r²SCAN + transition-state theory run on V_O in a-In-Ga-O (In:Ga = 1:5), model 2 (180 atoms/cell) (remark: a learned potential made the glass; not checked against measurements) finished: activation energy for defect diffusion (charge +2, 100–400 °C) = 1.68 eV, log10 D0 (cm²/s), q = +2, 100–400 °C = -1.8
r²SCAN+rVV10 run on free-standing (011) slab of nonpolar orthorhombic (Pbcn) Hf0.5Zr0.5O2 with 12 cation layers, indexing cell: 4.9 × 5.7 × 5.2 Å, cation order: alternating Hf/Zr planes, adsorbates: none (remark: not checked against measurements) finished: surface formation energy (mean of both faces) = 1.94 J m-2, ΔE vs. bulk monoclinic (P21/c) = 516.7 meV per cation, parent-crystal ΔE vs. bulk monoclinic (P21/c) = 131.9 meV per cation, size of the vacuum-level shift from one face to the other = 0.39 eV
r²SCAN+rVV10//rev-vdW-DF2 run on SiH2Cl2* decomposition to SiH2Cl* + Cl* over Ni/Si-terminated NiSi(111) with 2.6 atoms/nm² of predeposited silicon, cell cross-section 1.16 nm^2 (remark: not checked against measurements) finished: reaction energy at infinite separation of the adsorbed species = -0.83 eV
scalar-relativistic r²SCAN run on an isolated pair of neutral Ar and Ti atoms, lowest electronic state found, relative to the separate atoms (remark: not checked against measurements; r2SCAN's free Ti atom has a configuration that isn't the lowest in CCSD(T)) finished: interaction energy at a separation of 1.4 Å = 19.05 eV, interaction energy at a separation of 1.5 Å = 13.14 eV, interaction energy at a separation of 1.6 Å = 9.019 eV, interaction energy at a separation of 1.8 Å = 4.216 eV, interaction energy at a separation of 2 Å = 1.862 eV, interaction energy at a separation of 2.2 Å = 0.803 eV
r2SCAN run on polar orthorhombic Hf0.75Zr0.25O2 (space group Pca2₁), zero external stress, one Hf24Zr8O64 SQS supercell, one domain, index 1 for the long axis and 3 for the polar axis, pointing along P relative to fluorite (remark: not checked against measurements) finished: e33 = -1.32 C/m2, e31 = -1.84 C/m2, e32 = -1.55 C/m2, e15 = -0.29 C/m2, e24 = 0.66 C/m2
r2SCAN run on polar Pca2₁ Hf0.25Zr0.75O2 containing Gd on 12.5% of cation sites together with compensating O-site vacancies on 3.12% of O sites, zero external stress, one Zr21Hf7Gd4O62 SQS supercell, one domain, index 1 for the long axis and 3 for the polar axis, pointing along P relative to fluorite (remark: not checked against measurements; the polar phase is strongly distorted; a more distorted form of the stress-free polar phase is lower; linear only in small strains; functionals disagree widely) finished: e33 = -0.76 C/m2
HSE06 run on monoclinic arsenic triselenide, Si_{As} center, 4e site, 3-fold Se coordination, ⟨d⟩ = 2.42 Å finished: shortest Si–Se bond length, q = +1 = 2.26 angstrom, Si displacement from the ideal lattice site, charge state +1 = 0.57 angstrom, shortest Si–Se bond length, q = -1 = 2.39 angstrom, Si displacement from the ideal lattice site, charge state -1 = 0.08 angstrom
r²SCAN-D4/SMD//B3LYP-D4 with no outer waters run on aqueous half-reaction [CuO(H2O)4]⁺ + H2O + H⁺ + e⁻ ⇌ [Cu(OH)(H2O)5]⁺ (remark: the same calculation in ωB97M-V/SMD missed its lab check; the method's mean absolute error on like measurements is 0.26 V) finished: standard redox potential (vs. SHE) = 2.21 V